Calculated properties

When the Pd-Cu compound Pd₅Cu in P4/mmm is calculated with r2SCAN, the density of states N(E) averaged over approximately E_F ± 0.2 eV is 1.704 states/eV per atom, the arithmetic mean of the Voigt and Reuss shear moduli is 45.54 GPa, the E_VRH is 126.2 GPa, the elastic tensor component C11 is 263.3 GPa, the elastic tensor component C12 is 121.0 GPa and the elastic tensor component C13 is 169.2 GPa.
We ran HSE06 on Pb2ZnWO6 in I4/m (at 3 GPa) and found that its calculated E_g (direct) is 3.633 eV.
When the V-Mo-Ru compound V₄Mo₃Ru in P4/mmm is calculated with PBEsol, the density of states N(E) averaged over approximately E_F ± 0.2 eV is 0.627 states/eV per atom.
When the Mn-Pt-Ni compound Mn₂Pt₃Ni₂ in Cm is calculated with r2SCAN, the mean Mn-site bond distance (CN = 12) is 2.742 Å.
We ran LDA on the Ga-Al-Bi compound GaAlBi₂ in Pmm2 (+3% biaxial strain in the (001) plane) and found that its calculated band gap E_g is 0.00 eV.
We ran HSE06 on In₂Se₃S₂ in Cm and found that its calculated band gap E_g is 2.44 eV.
We ran MS0 on ZrCrIr6 in P4/mmm (on the lattice of TaCrIr6) and found that its density of states N(E) averaged over approximately E_F ± 0.2 eV is 0.675 states/eV per atom, its spin polarisation of the electronic states near the Fermi level is 16.90 % and its maximum spin magnetic moment on a single atom is 1.842 Bohr magnetons.
We ran WC on MgAl₂Se₂S₂ in P4̄ and found that its calculated band gap E_g is 2.91 eV.
When Zn₇HgSe₇Te in P3m1 (-2% uniaxial strain along [0001]) is calculated with HSE06, the calculated E_g (direct) is 1.267 eV, the energy relative to the unstrained structure is 3.115 meV atom⁻¹ and the longitudinal stress in uniaxial tension (+) or compression (−) is -1.891 GPa.
We ran MACE-MPA-0 (machine-learned potential) on CdZnGeO₄ in P2/m and found that its lowest zone-centre optic mode frequency (negative when imaginary) is 72.11 cm⁻¹.
We ran PBEsol on PbSrNBr in R3m and found that its calculated E_g (direct) is 1.699 eV.
When C₃H₅N₉ in P1̄ (-1.5% biaxial strain in the (001) plane) is calculated with rVV10 (remark: doubtful), the m_h* (harmonic average over directions) is 5.438 mₑ.
We ran PBEsol on yttrium osmium nickel germanide (Y₂OsNiGe₄) in Amm2 and found that its θ_D^el is 244.3 K.
We ran PBEsol on the Sc-Ir-Co compound Sc₆IrCo₅ in Cmmm (+4.5% uniaxial strain along [001], other dimensions held) (remark: doubtful) and found that its energy relative to the unstrained structure is 16.63 meV atom⁻¹.
When calcium ruthenium oxide (CaRuO₄) in I4₁/amd is calculated with HSE06, the lattice parameter a is 7.397 Å, the lattice parameter c is 6.534 Å, the ρ_calc is 3.811 g/cm3 and the average nearest-neighbor distance ⟨d_NN⟩ is 1.863 Å.
When TlNiF3 in Pm-3m (on the lattice of TlPdF3) is calculated with PBEsol+DMFT, the highest long-lived on-site d-electron moment in the paramagnetic (PM) phase is 1.948 Bohr magnetons and the maximum short-time (τ = 0) d-shell moment is 1.961 Bohr magnetons.